Compound; Symmetry; Case; Method; Remark; Result
cubic Ca4SiBr4; P-43m; -; DFT (LDA); -; hole effective mass (harmonic mean over directions) 0.434 m_0
ScGe2SbS5; P3m1; -; rev-vdW-DF2; -; hole effective mass (harmonic mean over directions) 1.258 m_0
Mo3Se2STe3; -; 2D form; DFT (LDA); -; hole effective mass (harmonic mean over directions) 0.999 m_0
monoclinic Al3AsP2O12; C2; -; DFT-PBEsol; doubtful; hole effective mass (harmonic mean over directions) 4.636 m_0
rhombohedral ordered LiTa0.5Nb0.5O3; R3; -; DFT (LDA); -; hole effective mass (harmonic mean over directions) 1.911 m_0
trigonal In3Al2GaN6; P31m; -; DFT-PBE; -; hole effective mass (harmonic mean over directions) 0.352 m_0
orthorhombic ordered Li4Si0.5Ge0.5O4; Amm2; -; DFT-PBE; doubtful; hole effective mass (harmonic mean over directions) 2.999 m_0
monoclinic Sn2Si2SO7; Cm; -; SCAN; -; hole effective mass (harmonic mean over directions) 1.097 m_0
orthorhombic ordered W0.75Mo0.25S2; Imm2; -; PBE+D3(BJ); -; hole effective mass (harmonic mean over directions) 0.659 m_0
InGaS2; P63mc; sheet, 3 layers; rVV10; -; hole effective mass (harmonic mean over directions) 2.582 m_0
monoclinic ordered Sn0.5Si0.5HfO4; P2; -; DFT-PBE; doubtful; hole effective mass (harmonic mean over directions) 2.045 m_0
monoclinic CaCdCl4; C2/m; -; PBE+D3(BJ); doubtful; hole effective mass (harmonic mean over directions) 1.566 m_0
monoclinic ordered K3AuSi2.5Ge1.5; Pm; -; DFT-PBEsol; -; "hole effective mass (harmonic mean over directions) 0.659 m_0; ΔE_mix vs. Pmmn K3AuGe4 and Pmmn K3AuSi4 4.512 meV per atom"
trigonal Zr2Sn3S5Se5; P3m1; -; PBE+D3(BJ); -; hole effective mass (harmonic mean over directions) 0.333 m_0
hexagonal MgIn2TiN4; P-6m2; -; DFT-PBE; -; hole effective mass (harmonic mean over directions) 0.363 m_0
hexagonal PbMg2S3O12; P63/m; -; DFT-r2SCAN; -; hole effective mass (harmonic mean over directions) 2.539 m_0
orthorhombic Ca12BiP2Sb3O3; Fmm2; -; revPBE+D3(BJ); -; "hole effective mass (harmonic mean over directions) 0.287 m_0; ΔE_mix vs. I4mm Ca4BiSbO and I4mm Ca4PSbO 4.900 meV per atom"
orthorhombic SrPbZrTiO6; Pmm2; -; DFT-PBE; -; "hole effective mass (harmonic mean over directions) 0.588 m_0; G_Hill 45.23 GPa; Young's modulus (Voigt–Reuss–Hill average) 118.2 GPa; Γ-point frequency of the computational cell's topmost phonon branch 759.0 cm-1; isotropic Poisson ratio (VRH) 0.306; polycrystalline longitudinal elastic wave velocity vl 5.057 km s⁻¹"
4H-SnS2; P63mc; 2D form, 2 layers; PBEsol+D3; -; hole effective mass (harmonic mean over directions) 0.458 m_0
cubic ordered AlAs0.75P0.25; P-43m; -; DFT-PBEsol; -; "hole effective mass (harmonic mean over directions) 0.256 m_0; G_Hill 40.74 GPa; Young's modulus (Voigt–Reuss–Hill average) 103.7 GPa; Γ-point frequency of the computational cell's topmost phonon branch 395.9 cm-1; ΔE_mix vs. F-43m AlAs and F-43m AlP 4.945 meV per atom; isotropic Poisson ratio (VRH) 0.272"
orthorhombic ordered MgS0.75Te0.25; Amm2; -; DFT (LDA); -; hole effective mass (harmonic mean over directions) 0.446 m_0
monoclinic Cd2HfSnO6; Cm; -; PW91; doubtful; hole effective mass (harmonic mean over directions) 2.569 m_0
monoclinic ordered Cd0.8Zn0.2Se0.2S0.8; Cm; -; DFT-PBEsol; -; "hole effective mass (harmonic mean over directions) 0.268 m_0; ΔE_mix vs. Cm Cd4ZnS5 and Cm Cd4ZnSe5 3.082 meV per atom"
Sn2SSe3; Pm; sheet, 1 layer; rev-vdW-DF2; -; hole effective mass (harmonic mean over directions) 0.404 m_0
monoclinic Be6Te5Se; Cm; -; DFT-PBEsol; -; hole effective mass (harmonic mean over directions) 0.278 m_0
orthorhombic CdInGaSe4; P222; -; DFT-r2SCAN; doubtful; hole effective mass (harmonic mean over directions) 0.347 m_0
α-As2Te3; C2/m; sheet, 1 layer; r2SCAN+D3(BJ); -; hole effective mass (harmonic mean over directions) 0.242 m_0
Sn3TeSe5; -; sheet; DFT-PBEsol; -; hole effective mass (harmonic mean over directions) 0.370 m_0
triclinic ordered Sn0.25Ge0.25Si0.5O2; P1; -; PW91; doubtful; hole effective mass (harmonic mean over directions) 3.620 m_0
ZrSe2; -; 2D form; DFT-PBE; -; hole effective mass (harmonic mean over directions) 0.179 m_0
monoclinic LuNbO4; P21; -; DFT-PBE; doubtful; hole effective mass (harmonic mean over directions) 2.048 m_0
monoclinic ordered Sn0.375Ge0.625S0.5Se0.5; Pm; 2D form, 2 layers; GLLB-SC; -; hole effective mass (harmonic mean over directions) 0.522 m_0